{"compound": "(100) germanium with a 2×1 dimer reconstruction and every dimer atom singly H-terminated", "system": "etch step (*Ge)2(*GeH)Ge(OH) + H2O(g) + NH3(g) → (*Ge)2Ge(OH)2 + *GeH2 + NH3(g) (H2O breaking the Ge-Ge dimer bond, with NH3 as the proton's relay), in-plane cell area of 1.28 nm²", "method": "RPBE//r2SCAN+rVV10", "remark": "not checked against measurements; other bonds change too", "relative energy of the separated products (separated reactants = 0) [eV]": 0.33, "final-state energy relative to the separated reactants (products still adsorbed) [eV]": 0.13, "E_des of the gaseous product [eV]": 0.20}
{"compound": "(0001) β-Si3N4 bearing 6.0 Si-H bonds and 6.0 NH groups per nm²", "system": "etch step (*N)2(*NH)SiH + HF(g) → (*N)(*NH)SiHF + *NH (HF breaking the Si-N back bond (to *N)), in-plane cell area of 1.50 nm²", "method": "HSE06-D3(BJ)//r2SCAN+rVV10 with a CCSD(T) cluster correction", "remark": "not checked against measurements", "E_ads of the reactant (negative if bound) [eV]": -0.42, "relative energy of the product (separated reactants = 0) [eV]": 0.06}
{"compound": "a Si vacancy with added 2 H near the interface of Si4O5N2 on Si(001)", "system": "3.4 Å into the Si from interface 1", "method": "HSE06", "remark": "one site in one model", "total spin magnetisation in charge state 0 [μ_B]": 0.00}
{"compound": "the reaction Al(CH3CH(CH2)CH3)2(hfac)* → Al(CH3CH(CH2)CH3)2* + hfac* on Al/Cu-terminated θ-CuAl2(101)", "system": "hfac: hexafluoroacetylacetonate", "method": "r2SCAN+rVV10//rev-vdW-DF2", "remark": "the same calculation in rev-vdW-DF2 missed its lab check; the surface itself rearranges; DFT didn't follow the whole path", "activation energy from the adsorbed reactant [eV]": 1.17, "apparent activation barrier, referenced to the gas-phase reactant [eV]": -0.95}
{"compound": "a-SiO2 surface with an areal OH density of 4.1 × 10¹⁴ cm⁻²", "system": "reaction (O)2Si(SiCl3)Cl* + H2O → (O)2Si(SiCl3)(OH)* + HCl (co-reactant's ligand exchange; following O-H* + Si2Cl6 → O-Si(SiCl3)Cl2* + HCl and then O-H* + O-Si(SiCl3)Cl2* → (O)2Si(SiCl3)Cl* + HCl; the grafted Si is bonded to two O of the surface; SiCl3 = trichlorosilyl), simulation cell of area 1.45 nm²", "method": "r2SCAN+rVV10", "remark": "this method missed its lab check on barriers; a higher saddle may lie on the way; one patch of a glass that a learned potential made", "Ea (from the adsorbed state) [eV]": 0.71, "relative energy of the TS (separated reactants = 0) [eV]": 0.14, "reverse barrier from the adsorbed products [eV]": 0.74}
{"compound": "In-Zn-O in the amorphous phase (In:Zn at. ratio 1:3)", "system": "Zn atom (bonded to 4 O; 2.38 Å from the defect) at interstitial H (charge +1; as a hydroxyl; nearest metals Zn at 2.4 Å, Zn at 2.5 Å, Zn at 2.7 Å, In at 2.8 Å and Zn at 3.0 Å)", "method": "r²SCAN", "remark": "such values missed their lab check; a learned potential made the glass", "⁶⁷Zn C_Q [MHz]": 11.9, "EFG tensor asymmetry": 0.71}
{"compound": "3C-SiC", "space_group": "F-43m", "system": "Au on Si's site, 3C polytype, charge 0, spin 3/2, about Td symmetry, nucleus: Si with 4 C at 1.88 to 1.89 Å, 5.34 Å from the atom with the most spin, mean of 12 alike", "method": "HSE06", "net spin within the atom's Voronoi cell [electrons]": 0.000, "p contribution to the site's PAW-sphere spin magnetisation [electrons]": -0.001}
{"compound": "Ni", "space_group": "Fm-3m", "system": "free-standing 0.73 nm thick (110) film, 6 atomic layers, 300 K, current along [001]", "method": "PBEsol", "remark": "not checked against measurements", "ballistic Landauer conductance per width [G₀/nm]": 13.4, "ballistic conductance normalised to cross-sectional area [×10¹⁵ S/m²]": 1.41, "ballistic G/A as a fraction of the bulk value": 0.727, "fraction of bulk conductivity at the same constant scattering time": 0.679, "G↑/(G↑ + G↓) in the ballistic limit (↑ = majority spin) [%]": 34}
{"compound": "gaseous LaH(OMe)2", "system": "name: hydridodimethoxolanthanum", "method": "binary-encounter-Bethe (BEB) theory on G0W0 levels//ωB97X-D3(BJ)", "remark": "not checked against measurements", "total EI cross section (70 eV) [Å²]": 16.9, "total EI cross section (100 eV) [Å²]": 16.4, "total EI cross section (200 eV) [Å²]": 13.1, "total EI cross section (500 eV) [Å²]": 7.70, "total EI cross section (1000 eV) [Å²]": 4.67}
{"compound": "aqueous reaction Si(NHSiH3)2(NH2)-NH2 + F⁻ + NH4⁺ (Si–N cleavage, silicon nitride cluster model)", "system": "3 additional explicit water molecules, 1 M preassociated etchant, associative pathway", "method": "ωB97M-V/C-PCM//B3LYP-D4", "remark": "this method missed its lab check; ωB97M-V's Si-N barriers are far below those from measured etch rates", "Gibbs energy of activation at 25 °C taken as the largest increase from the reactants or any preceding minimum [kJ/mol]": 53.4, "log10 of the per-bond transition state theory rate in s⁻¹ at 25 °C with 1 M preformed etchant complex": 3.4}
{"compound": "Ga-Zn-O in the amorphous phase (Ga:Zn at. ratio 5:1)", "system": "O atom (bonded to 2 Ga and 1 Zn; 3.62 Å from the defect) at an O vacancy (charge +2; the missing O was bonded to 3 Ga; nearest metals Ga at 1.8 Å, Ga at 2.4 Å, Ga at 2.6 Å, Ga at 2.9 Å and Ga at 3.3 Å)", "method": "LAK on r2SCAN geometries", "remark": "such values missed their lab check; a learned potential made the glass; includes a lasting rearrangement of the glass", "¹⁷O C_Q [MHz]": 5.03}
{"compound": "Si0.5Ge0.5(100)-2×1:H (one per dimer atom) after H→F exchange at 4.9 per nm²", "system": "recoil ejection of F from the surface, kick along the outward normal to the F atom, which has 1 F-Si bond to the surface and is outermost, 1.22 nm² cell at 0 K, one trajectory after a recoil of 5.167 eV, the departing fragment being the kicked atoms with any ligands that hung on them, less any that have broken away", "method": "r2SCAN molecular dynamics", "remark": "may be off, as the trajectory didn't conserve energy well", "force opposing the fragment's departure at 7.72 fs [eV/Å]": 3.69, "force opposing the fragment's departure at 16.59 fs [eV/Å]": 4.20, "force opposing the fragment's departure at 48.09 fs [eV/Å]": -8.57, "force opposing the fragment's departure at 67.59 fs [eV/Å]": 3.89, "force opposing the fragment's departure at 193.59 fs [eV/Å]": 2.61}
{"compound": "RuSi", "space_group": "Pm-3m", "system": "interstitial Fe (Fe_i) diffusion", "method": "r²SCAN", "Q_Bader(Fe), lowest-energy state [e]": -0.81, "Fe magnetic moment in the lowest-energy configuration [μ_B]": 0, "ΔV_rel (ground state) [Å^3]": 20.2, "shortest Fe–Si interatomic distance in the most stable configuration [Å]": 2.05, "shortest Fe–Ru interatomic distance in the most stable configuration [Å]": 2.08}
{"compound": "Ga-Zn-O in the amorphous phase (Ga:Zn at. ratio 1:1)", "system": "Ga atom (bonded to 4 O at 1.81 to 1.90 Å) (the higher in coupling of 2 such), quenched, defect-free, sample ID 4", "method": "r²SCAN", "remark": "such values missed their lab check; a learned potential made the glass", "⁷¹Ga quadrupolar coupling constant C_Q [MHz]": 19.1, "EFG tensor asymmetry": 0.77}
{"compound": "GaP", "system": "nearest-neighbor Te_P–V_P pair, charge state +1, total spin 1/2, approximate point group C1", "method": "DD-PBE0 on HSE06 geometries", "remark": "this charge is never the stable one", "sum of Ga atomic spin populations [electrons]": 0.65, "sum of P atomic spin populations [electrons]": 0.34, "sum of Te atomic spin populations [electrons]": 0.01}
{"compound": "In-Ga-O in the amorphous phase (In:Ga at. ratio 2:1)", "system": "O atom (of a hydroxyl; neighbours Ga at 1.96 Å (which has 5 O), Ga at 2.28 Å (5 O), In at 2.28 Å (6 O); H at 0.990 Å; 0.99 Å from the defect) at interstitial H (charge +1; as a hydroxyl; nearest metals Ga at 2.4 Å, In at 2.6 Å, Ga at 2.7 Å, In at 2.7 Å and Ga at 2.8 Å), 1 eV broadening applied, energy calibrant: measured ZnO peak", "method": "r2SCAN with a full core hole", "remark": "not checked against measurements; a learned potential made the glass", "O K-edge XAS peak cross-section (1st of 3 peaks) [Mb]": 1.17, "oxygen K-edge photoabsorption cross section at peak 2 of 3 [Mb]": 1.42, "maximum cross-section of the 3rd of 3 peaks in the O K-edge absorption spectrum [Mb]": 1.28}